Simulation summary

r2SCAN with HSE06 band edges gives the Se_As defect in SrCuAs [P63/mmc, hexagonal] (defect formation energy minimized over growth conditions) a formation energy with Fermi level in mid gap of 1.74 eV.